Compound  Symmetry  Method  Incompressibility [GPa]
ordered Ga₀.₅Al₀.₅As  #26  r2SCAN  74
Hf₃Sc₆Ag₂Sr₆Ba₆Li₄O₂₄Te₆  #22  r2SCAN  89